First-principles data

DFT-PBE run on Li3Ni2Ga3 in Pn-3m finished: formation enthalpy = -0.36 eV atom⁻¹
DFT-PBE run on Hf3Ga11 in P4/mmm finished: modulus of rigidity (G) = 33 GPa, Young's modulus (Y) = 88 GPa
DFT-r2SCAN run on BaCo₅Sb₃ in Cmcm, No. 63 finished: maximum local magnetic moment = 2.00 μ_B, saturation magnetisation μ_0M_s = 0.47 T, unsigned degree of spin polarisation at EF = 12 %, energy advantage of parallel spin alignment over the best alternative arrangement = 29 meV per magnetic atom
r2SCAN+rVV10 run on ordered BiI₁.₅Cl₁.₅ in C2/c, No. 15 finished: calculated electronic band gap = 2.88 eV
HSE06+D3 run on LiAu₂TaS₄ in P2/m, No. 10 finished: net magnetic moment μ = 0.00 μ_B/atom
r2SCAN+U run on KFeSi₂O₆ in Fdd2, No. 43 finished: mass density = 2.59 g/cm³; vs measured: KFeSi2O6 (Fe-leucite (tetragonal), I41/a): density = 2.695 g/cm³ (298 K)
DFT-r2SCAN run on K₂Sn₂S₅ in C2/c, No. 15 finished: calculated electronic band gap = 1.86 eV; vs measured: band gap = 2.36 eV (monoclinic)
DFT-r2SCAN run on MgAu2Ga2Sn in P42/nnm finished: net magnetic moment μ = 0.00 μ_B/atom
DFT-r2SCAN run on hexagonal La₂O₃ in P3̄m1, No. 164 finished: modulus of rigidity (G) = 43 GPa, Young's modulus (Y) = 115 GPa
DFT-r2SCAN run on LuMn₂ in Cmcm, No. 63 finished: mass density = 8.35 g/cm³, cohesive energy = 3.53 eV atom⁻¹
r2SCAN+U+rVV10 run on FeTiF₈ in Pmn2₁, No. 31 finished: net magnetic moment μ = 0.00 μ_B/atom
DFT-r2SCAN run on ReCoBe in Imma finished: formation enthalpy = -0.21 eV atom⁻¹
r2SCAN+rVV10 run on Si3As4Te3 in R3m finished: cell volume per atom = 33.5 Å³/atom
DFT-r2SCAN run on CePoO4 in P4/mmm finished: cell volume per atom = 13.4 Å³/atom
r2SCAN+rVV10 run on MgCuP in Pnma, No. 62 finished: net magnetic moment μ = 0.00 μ_B/atom
DFT-PBE run on Ba₂Eu₂Sb₂O in I4/mmm, No. 139 finished: mass density = 6.18 g/cm³, decomposition energy (negative if stable) = -65 meV per atom, cohesive energy = 3.94 eV atom⁻¹, D(EF) = 0.17 per eV per atom
r2SCAN+rVV10 run on Ag₂Cu₂O₃ in I4₁/amd, No. 141 finished: net magnetic moment μ = 0.00 μ_B/atom
DFT-PBE run on Cr₃Ru₃SiP₂ in P6̄2m, No. 189 finished: net magnetic moment μ = 0.00 μ_B/atom
the filling of voids (a learned potential's choice of filling) run on LiTi2V2O6 in C2/m, element: Li finished: lithium atoms accommodated per host formula unit = 1
r2SCAN+rVV10, harmonic run on CsPaSe₃ in Pm3̄m, No. 221, element: Cs finished: lowest zone-centre optical mode frequency calculated with r2SCAN (negative if imaginary) = 58 1/cm, highest zone-centre mode frequency from r²SCAN, neglecting LO–TO splitting = 185 1/cm, r2SCAN frequency of the softest cell-doubling mode (imaginary shown as negative) = 29 1/cm, most negative vibrational frequency with the r2SCAN meta-GGA (0 if all frequencies are real) = 0 1/cm, max. phonon freq. (r2SCAN) = 264 1/cm, phonon DOS centroid (r2SCAN) = 100 1/cm
DFT-r2SCAN run on Er₂Re₂BeSi₃ in Cmcm, No. 63 finished: formation enthalpy = -0.24 eV atom⁻¹
DFT-HSE06 run on SrAlH3 in P21/m finished: net magnetic moment μ = 0.00 μ_B/atom
DFT-PBE run on SrBeN₃ in P4/mbm, No. 127 finished: formation enthalpy = -0.63 eV atom⁻¹
r2SCAN+U run on Ba₃Fe₄MoO₁₂ in C2, No. 5 finished: decomposition energy (negative if stable) = 23 meV per atom
DFT (LDA) run on Th₃Fe in Cmcm, No. 63 finished: net magnetic moment μ = 0.00 μ_B/atom
DFT-r2SCAN run on Ti2Ni2In in P4/mbm finished: formation enthalpy = -0.44 eV atom⁻¹
DFT-r2SCAN run on La₃MnAsO₃Te in P4/nmm, No. 129 finished: net magnetic moment μ = 0.00 μ_B/atom
DFT-r2SCAN run on BaFeI₄ in I4̄2m, No. 121 (remark: the magnetic order is undecided) finished: net magnetic moment μ = 0.67 μ_B/atom
r2SCAN+rVV10 run on hexagonal ZrRuAs finished: modulus of rigidity (G) = 90 GPa, Young's modulus (Y) = 236 GPa
DFT-r2SCAN run on NiPdGe₂ in Pmc2₁, No. 26 finished: modulus of rigidity (G) = 60.4 GPa, Young's modulus (Y) = 159 GPa
DFT-r2SCAN run on CsKCo2O4 in P1 finished: formation enthalpy = -1.41 eV atom⁻¹
DFT-r2SCAN run on Cu2ZnWO5 in P4/n finished: modulus of rigidity (G) = 25.2 GPa, Young's modulus (Y) = 70 GPa